DFT (r2SCAN) run on In2Mo5O10 (space group P-1, triclinic) finished: volume per atom = 14.3 Å^3/atom
DFT (r2SCAN) run on CsCoZr3SiS3 (space group R-3m, rhombohedral) finished: volume per atom = 20.5 Å^3/atom